{"compound": "melt-quenched amorphous InGaZnO4 (quench rate 270 K/ps)", "system": "O atom (bonded to 2 In and 1 Zn at 1.89 to 2.05 Å), defect-free, quenched sample 2", "method": "HSE06 on r2SCAN geometries", "remark": "such values missed their lab check; a learned potential made the glass", "C_Q(¹⁷O) [MHz]": 5.88}